compound; space group; case; method; remark; result
CsRbGeCl3Br; Amm2; -; PET-OMAD-S (machine-learned potential); doubtful: the cell and its end members may not have kept one structure; excess enthalpy over a mechanical mixture of I4mm Cs2GeCl3Br and I4mm Rb2GeCl3Br 1.475 meV/atom
MgScNi; P-62m; -; optPBE-vdW; -; volume per atom 17.8 A^3/atom
Ga2Al2NP3; Pm; Sn substituting for Al (site 1 of 4), substitution level 1/8; r2SCAN; -; "unit cell dimension a 7.501 angstrom; unit-cell parameter b 3.699 angstrom; c 10.36 angstrom; mean dopant-site bond length (CN = 4) 2.451 angstrom; volumetric strain based on volume per atom 1.518 %"
Mg2CdZnSe4; Cm; -; evGW0@r²SCAN; -; "computed widest gap in the density of states around E_F 2.913 eV; computed E_gap (HOMO-LUMO) 2.913 eV"
InGaWO6(100) surface; P-42_1m; d_slab = 9.4 Å; PBEsol; -; computed min. direct gap 1.683 eV
6R-tantalum disulfide; R3m; Rh substituting for Ta (site 1 of 2), substitution level 1/8; rVV10; -; "unit cell dimension a 3.388 angstrom; c 35.81 angstrom; mean dopant-site bond length (CN = 6) 2.454 angstrom; volumetric strain based on volume per atom -0.287 %"
ordered PbS0.25Se0.75; Cmmm; I substituting for Se (site 1 of 2), substitution level 1/12; r2SCAN; -; "mean dopant-site bond length (CN = 6) 3.295 angstrom; volumetric strain based on volume per atom 2.091 %"
HfZrCS; P-3m1; neutral C interstitial, 32-atom cell, from the pure elements; r²SCAN-L; doubtful: it includes the strain energy of another functional's geometry; ΔE_f 2.78 eV
Sr2Ni2Pd4Sn; C2; -; r2SCAN; -; volume per atom 19.1 A^3/atom
KH3Cu2S2O10; C2/m; neutral S interstitial, 36-atom supercell, referenced to the pure elements; r²SCAN+D4; doubtful: it includes the strain energy of another functional's geometry; ΔE_f 2.94 eV
Hf3Co2Au3(10-10) surface; P-62m; d_slab = 18.0 Å; r2SCAN; -; surface energy γ 2.39 J/m2
Rh4CoAl5; P4/mmm; -; r²SCAN+rVV10; -; ΔH_f -1.03 eV/atom
Sr2ScAgTe4; P2/m; -; r2SCAN; -; "m_h* (harmonic average over directions) 0.405 m0; Hill shear modulus 20.64 GPa; aggregate Young's modulus Y (VRH) 53.53 GPa; ν_H 0.297; speed of sound (longitudinal, polycrystalline) 3.618 km/s; polycrystalline shear wave velocity 1.944 km/s"
Ga3NPSb; Imm2; (100) surface, 3.7 Å film; PBEsol; -; surface energy γ 0.46 J/m2
In2Al4PSb5; P1; neutral In on the Sb site (site 3 of 5), 24-atom supercell, referenced to the pure elements; LDA; doubtful: it includes the strain energy of another functional's geometry; ΔE_f 1.79 eV
ε-molybdenum trioxide; -; Y substituting for Mo, substitution level 1/8; r²SCAN+rVV10; doubtful; energy of substitution 1.82 eV
Sr4SiGe3; Pmm2; Pb substituting for Ge (site 3 of 3), 1 in 12; SG4; doubtful: it includes the strain energy of another functional's geometry; energy of substitution 0.51 eV
InAu5Sb2; P2_1/m; -; HSE06; -; average DOS within approximately ±0.4 eV of the Fermi level 0.298 states/eV per atom
Cu2ZnSiS4; Pmn21; Cd substituting for Si, 1 in 4; r2SCAN; -; "unit cell dimension a 7.376 angstrom; unit-cell parameter b 6.474 angstrom; c 6.180 angstrom; mean dopant-site bond length (CN = 4) 2.474 angstrom; volumetric strain based on volume per atom 2.950 %"
Mg2CdZnO4(11-20) surface; P3m1; d_slab = 8.3 Å; HSE06; -; ionization potential 6.35 eV
RuCo8S8; I4/mmm; Te substituting for S (4-fold site), substitution level 1/16; mBEEF; -; average DOS within approximately ±0.4 eV of the Fermi level 0.482 states/eV per atom
Mg4ScZn5; P4/mmm; -; LDA; doubtful: it includes the strain energy of another functional's geometry; ΔH_f -0.14 eV/atom
ScCo6Ge6; P6/mmm; (10-11) surface, 11.3 Å film; r²SCAN+rVV10; -; vacuum work function 4.97 eV
ZrTl2Ga; Fmmm; -; PBEsol; -; volume per atom 21.3 A^3/atom